| Formula | Symmetry | System | Functional | Remark | Result |
|---|---|---|---|---|---|
| amorphous In-Ga-Zn oxide (In:Ga:Zn = 4:2:3) | - | O atom (neighbours Zn at 2.04 Å (which has 4 O), In at 2.16 Å (5 O), In at 2.25 Å (5 O), In at 2.27 Å (6 O); 2.88 Å from the defect) at an O vacancy (charge 0; the missing O was bonded to 2 In and 2 Ga; nearest metals Ga at 1.5 Å, Ga at 1.9 Å, In at 2.4 Å, In at 2.5 Å and Zn at 3.5 Å) | r2SCAN with a full core hole | such values missed their lab check; a learned potential made the glass; it may ionize in a larger cell | ΔE_onset (O K-edge XAS, relative to the same atom without the defect) -0.12 eV; O K-edge absorption centroid shift relative to the same atom without the defect -0.11 eV |
| SiMe3Cl adsorbed on amorphous InGaZnO4 with 6.9 OH per nm² | - | coverage 0.86 per nm², reacted: split into SiC3H9 (on O) and Cl (on In), 1 Si-Cl bond opened | HSE06-D3//r2SCAN+rVV10 | not checked against measurements; one small patch, and a learned potential made the glass; the surface is metastable, as it has a lower form; other products may be lower | energy change on reactive adsorption of the gas-phase molecule (negative if exothermic) -1.92 eV |
| ligand dissociation step on Ir(211) (SiH2OC(CF3)(CHC(CF3)(O))* → hfac* + SiH2*) | - | hfac: hexafluoroacetylacetonate | harmonic transition-state theory on r2SCAN+rVV10//rev-vdW-DF2 | the same calculation in rev-vdW-DF2 missed its lab check on barriers | log10 of the reverse rate constant in s⁻¹ at 300 °C, per site at unit coverages 1.9 |
| interstitial O in amorphous In-Ga-Zn-O with an In:Ga:Zn atomic ratio of 2:1:3 | - | at a site where it rests at charge 0 as a peroxide ion, with O bonded to Zn at 1.99 Å, Zn at 2.01 Å, Zn at 2.41 Å, and O bonded to Zn at 2.05 Å, Zn at 2.18 Å, In at 2.27 Å | HSE06 (relaxed in HSE06) | a learned potential made the glass; not checked against measurements, and a related check on crystals missed; one site in one model; includes a lasting rearrangement of the glass | (−1/0) thermodynamic transition level below the conduction band edge 0.29 eV; (−2/−1) thermodynamic transition level below the conduction band edge 0.83 eV; (−2/0) thermodynamic transition level above the valence band edge 1.62 eV; (−1/0) thermodynamic transition level above the valence band edge 1.89 eV; (−2/−1) thermodynamic transition level above the valence band edge 1.35 eV |
| amorphous oxide of In and Zn in the atomic ratio 1:1 | - | Zn atom (bonded to 4 O; 3.32 Å from the defect) at an O vacancy (charge 0; the missing O was bonded to 3 In; nearest metals In at 1.8 Å, In at 1.9 Å, In at 2.7 Å, Zn at 3.0 Å and Zn at 3.3 Å) | r²SCAN | such values missed their lab check; a learned potential made the glass | ⁶⁷Zn quadrupole coupling constant (C_Q) 17.0 MHz; asymmetry ηQ of the quadrupole coupling tensor 0.84 |
| single ruthenium adatom supported on monolayer HfS2 in the 1T phase | - | no reaction with the surface | GGA-PBEsol | the same calculation in r2SCAN+rVV10 missed its lab check | single-atom adsorption strength relative to the gas-phase atom (higher = more strongly bound) 5.70 eV |
| In-Ga-Zn oxide (amorphous, 2:1:1 metal atomic ratio) | - | Zn atom (bonded to 4 O; 3.81 Å from the defect) at interstitial H (charge -1; as H on metal; nearest metals Zn at 1.6 Å, In at 2.1 Å, Ga at 2.7 Å, Zn at 2.8 Å and In at 3.2 Å) | HSE06 on r2SCAN geometries | such values missed their lab check; a learned potential made the glass; usually not the lowest form at this charge | ⁶⁷Zn quadrupole coupling constant (C_Q) -40.8 MHz |
| dehydrated a-SiO2 surface carrying free OH groups (1.4 per nm²) alongside strained, exposed Si atoms | - | F atom (bonded to B; one of 3 alike) of intact adsorbed BF3, surface coverage 0.69 nm⁻² | PBEsol ΔSCF on r2SCAN+rVV10 geometries | not checked against measurements; one small patch, and a learned potential made the glass; the surface is metastable, as it has a lower form; at best metastable, as a reacted form is lower | F 1s core-level shift (CLS) from the line of F bound to B in gas-phase BF3 -3.50 eV |
| gaseous W(OH)3⁻ | - | anion of: trihydroxotungsten | ωB97M-V//ωB97X-D3(BJ) | - | 2S+1 (ground state) 3 |
| WC | P-6m2 | Ru on W's site | PBEsol on r2SCAN geometries | not checked against measurements | solution energy of Ru relative to bulk Ru and bulk W 1.18 eV |
| beta-Ga2O3 | C2/m | Ag on Ga's site, on the Ga site with 6 O neighbours at a mean 2.00 Å, net spin 1 μB at charge -1 and 0 μB at charge -2 | HISS | such values missed their lab check | energy released on relaxing charge state -1 from the equilibrium geometry of charge state -2 to its own 1.41 eV; S (q = -1, from the q = -2 geometry) 41; effective phonon frequency ħΩ for charge state -1 in the -1/-2 configuration coordinate diagram 30 meV; energy released on relaxing charge state -2 from the equilibrium geometry of charge state -1 to its own 1.41 eV; S (q = -2, from the q = -1 geometry) 46; effective phonon frequency ħΩ for charge state -2 in the -1/-2 configuration coordinate diagram 27 meV |
| gas-phase dissociative ionization e⁻ + SiCl2(NEtMe) → SiCl2⁺ + NEtMe + 2 e⁻ | - | - | ωB97M-V//ωB97X-D3(BJ) | not checked against measurements | thermochemical threshold at 0 K 11.72 eV |
| AlMe3 adsorbed on Si(100)-(2×1), with one OH and one H on each dimer, and every OH on the same side of the row | - | coverage 0.85 per nm², intact | r2SCAN+rVV10 | at best metastable, as a reacted form is lower in r2SCAN+rVV10 | shortest bond from adsorbate Al to surface O 1.95 angstrom; largest Δr(Al–C) upon adsorption 0.035 angstrom |
| amorphous MgSiO3 | - | reaction Si-O + HF → Si-F + H-O of one molecule with one Si-O bond, at one 1.61 Å bond picked as typical, with the attacked Si bonded to 4 O, and the leaving O to 2 Si and 1 Mg at angles of 126° and 130° to the bond | PBE0-D3(BJ) on r2SCAN+rVV10 geometries | a learned potential made the glass | calculated band gap at Γ of the host cell before the molecule is added 6.43 eV; calculated zone-centre energy gap of the cell before the neighbouring molecule reacts 6.37 eV |
| Ta | Im-3m | substitutional Mg on the Ta site at the maximum of the generalized stacking fault energy (GSFE) curve for 1/2[1-11] slip on the (110) plane | r²SCAN | - | magnesium Bader net charge at the nearest site to the fault plane 1.52 e; shortest interatomic distance from Mg at the site adjacent to the fault plane (closest site) 2.888 angstrom; QTAIM charge of Mg at a site remote from the fault 1.53 e; Mg nearest-neighbour distance far from the fault plane 2.923 angstrom; ΔV_rel at a site remote from the fault plane 1.5 Å3 |
| the gas-phase reaction SeH(NHtBu) → SeH(NH2) + Me2C=CH2 | - | - | PBE0-D3(BJ) | not checked against measurements | heat of reaction at 298 K (ΔH, negative if exothermic) 80.9 kJ mol⁻¹; entropy change of the reaction at 298 K and 1 bar 173 J/(mol K) |
| EtCOOH adsorbed on bare monoclinic WO3(001) | - | 0.92 intact molecules per nm² | r2SCAN+rVV10 | - | slab deformation energy 0.34 eV; ΔE_def of the adsorbate 0.16 eV; ΔE_int of the deformed adsorbate and slab -2.03 eV; dispersion component of the adsorption energy from the nonlocal correlation functional -0.39 eV |
| gas-phase dissociative ionization e⁻ + SnCl3(OSiMe3) → SnCl3 + OSiMe3⁺ (rearranged) + 2 e⁻ | - | - | ωB97M-V//ωB97X-D3(BJ) | not checked against measurements | thermochemical threshold at 0 K 9.83 eV |
| gas-phase dissociation MoO2MeCl⁺ (rearranged) → MoO2Cl⁺ + CH3 | - | - | ωB97M-V//ωB97X-D3(BJ) | not checked against measurements | 0 K dissociation energy 3.08 eV |
| initially bare Ru(0001), after adsorbing 15.9 H per nm² | - | 0.76 nm² cell | r2SCAN+rVV10 | this method missed its lab check on level shifts | work function Φ 5.09 eV; work function change relative to the unmodified surface 0.01 eV |
| In-Ga-Zn oxide (amorphous, 1:3:6 metal atomic ratio) | - | Zn atom (neighbours O at 1.89, 1.93, 2.01 and 2.01 Å; nearest metal Ga at 2.81 Å; 4.57 Å from the defect) at an O vacancy (charge +1; the missing O was bonded to 2 Ga and 1 Zn; nearest metals Ga at 1.7 Å, Ga at 1.8 Å, Zn at 2.6 Å, Zn at 3.2 Å and Ga at 3.3 Å) | LAK on r2SCAN geometries | a learned potential made the glass; this form is never the stable one in HSE06 | atomic s spin population ρs in the PAW sphere 0.002 electrons; p-orbital spin population in the atom's PAW sphere 0.003 electrons; d contribution to the atomic spin moment inside the PAW sphere 0.002 electrons |
| the aqueous conversion of [Ti(C2O4)(OH)2(H2O)2] (distorted octahedral, singlet, ligand bound by 2 carboxyl O) to [Ti(C2O4)(OH)2(H2O)] (trigonal bipyramidal, singlet, ligand bound by 2 carboxyl O) | - | balanced by liquid water; ligand, in any protonation state: oxalate | ωB97M-V/SMD//B3LYP-D4 with no outer waters | not checked against measurements | standard Gibbs energy change at 25 °C 17.0 kJ mol⁻¹ |
| initially bare W(110), after adsorbing 3.5 O per nm² | - | reaction O(g) → O(surface), 0.85 nm² cell | rev-vdW-DF2//r2SCAN+rVV10 | r2SCAN+rVV10 missed its lab check | mean differential reaction energy over the range from zero to this coverage -7.47 eV |
| K | Cmcm | structure optimized with r2SCAN, axes chosen so that c > b > a | r²SCAN | in the main functional it relaxed into a higher symmetry | ballistic conductance per unit area across the (001) plane 0.325 ×10¹⁵ S/m²; ballistic conductance per unit area across the (100) plane 0.326 ×10¹⁵ S/m²; ballistic conductance per unit area across the (010) plane 0.326 ×10¹⁵ S/m²; ballistic conductance per unit area across the (110) plane 0.326 ×10¹⁵ S/m²; ballistic conductance per unit area across the (101) plane 0.327 ×10¹⁵ S/m²; ballistic conductance per unit area across the (011) plane 0.326 ×10¹⁵ S/m² |
| h-BN | P63/mmc | C on N's site | DD-RSH-CAM | - | r_min(C–B), charge state q = +1 1.55 angstrom; off-center displacement of C (charge state +1) 0.01 angstrom; r_min(C–B), charge state q = 0 1.52 angstrom; off-center displacement of C (charge state 0) 0.01 angstrom |
| alpha-Al2O3 | R-3c | Ge on Al's site next to interstitial H, charge +1, spin 1/2, about C1 symmetry, nucleus: O with 3 Al at 1.85 to 1.99 Å and 1 Ge at 1.93 Å, 1.93 Å from the atom with the most spin | r2SCAN on HSE06 geometries | this charge is never the stable one | Voronoi atomic spin population ρ 0.122 electrons |
| the gas-phase dissociative electron attachment e⁻ + SbH2(SiMe3) → SbH2⁻ + SiMe3 | - | - | CCSD(T)//ωB97X-D3(BJ) | not checked against measurements | thermochemical threshold at 0 K 1.25 eV |
| the reaction NO* → N* + O* on Mo/Si-terminated tetragonal MoSi2(110) | - | - | harmonic transition-state theory on r2SCAN+rVV10//rev-vdW-DF2 | the same calculation in rev-vdW-DF2 missed its lab check on barriers | log10 of the forward rate constant in s⁻¹ at 200 °C 12.7; log10 of the forward rate constant in s⁻¹ at 300 °C 12.8; log10 of the forward rate constant in s⁻¹ at 400 °C 12.8; log10 of the reverse rate constant in s⁻¹ at 300 °C, per site at unit coverages -12.4 |
| gas-phase dissociative ionization e⁻ + BCl(OtBu) → BCl⁺ + OtBu + 2 e⁻ | - | - | CCSD(T)//ωB97X-D3(BJ) | not checked against measurements | thermochemical threshold at 0 K 14.12 eV |
| Cu3AsS4 | P-43m | r2SCAN structure | GGA-PBEsol | - | average Fermi velocity 3.94 ×10⁵ m/s |
| structurally reorganized variant of NH2- and NH-bearing amorphous Si3N4 | - | one impact of a neutral 15 eV Ar atom, incident along the normal, aimed at a point 0.1 Å from the middle of the widest gap between the top atoms, on a line that passes 1.87 Å from H 2.1 Å below the top and 0.54 Å from N 3.1 Å below the top, slab at 0 K, depths below the host's highest atom, negative above it | r2SCAN molecular dynamics | the total energy wasn't well conserved; one trajectory, not a mean; a learned potential made the glass | potential energy gained by the system at time 1.3 fs -0.04 eV; potential energy gained by the system at time 8.8 fs 0.01 eV; potential energy gained by the system at time 16.3 fs 0.58 eV; potential energy gained by the system at time 25.3 fs 4.14 eV; potential energy gained by the system at time 29.8 fs 6.13 eV; potential energy gained by the system at time 38.8 fs 6.82 eV |
| clean Si-Co-Si trilayer-terminated CoSi2(111) | - | surface Si atom (bonded to 3 Co and 3 Si, and to F of the adsorbate; 0.6 Å above the adsorbate-free surface's top heavy atom) beside reacted MoF6 (split into F4Mo (on Co and Si) and 2 × F (on Si)), surface coverage 0.91 nm⁻² | r2SCAN on r2SCAN+rVV10 geometries | other products may be lower | Bader charge on Si in the ground state 1.09 e; final-state Bader charge of Si, including the core-hole charge 0.06 e |